Q: What does RPBE-D3//r²SCAN+rVV10 give for SiHMe(OEt)2 adsorbed on α-cristobalite SiO2(101) with 4.9 single silanols per nm² (coverage 0.61 per nm², intact) (remark: the same calculation in r2SCAN+rVV10 missed its lab check)?
A: The adsorption energy (negative if bound) is -0.98 eV.